Calculated properties

When rhombohedral ordered InP$_{0.6}$Sb$_{0.4}$ (space group R3m) is calculated with PBE0, the calculated smallest direct gap is 0.384 eV.
When NaCl-type ytterbium monosulfide(001) (17.0 Å thin film) is calculated with SCAN (remark: 4f levels left out), the electron affinity is 3.03 eV.